Simulation summary

We ran r²SCAN (on a learned potential's structures, which DFT didn't relax again where its forces were small, with any size correction from that potential's own relaxations) on benitoite-type BaTiSi3O9 (ion: Cu, by: interstitial, directions: 3) and found that its copper interstitial migration energy for three-dimensional diffusion is 1.77 eV.